a Ge dangling bond (backed by three Ge) near the interface of GeO2 on Ge(001) (0.9 Å into the Ge from interface 1, total charge +1, reaction: Ge-H → bare Ge + H in a nearby bond) was studied in DFT-HSE06 (remark: one path at one site in one model; a carrier stays in the bands, so the reacting atoms have another charge; not checked against measurements), where its activation barrier in the forward direction equals 2.03 eV, its reverse barrier equals 0.71 eV and its reaction energy, ΔE equals 1.31 eV.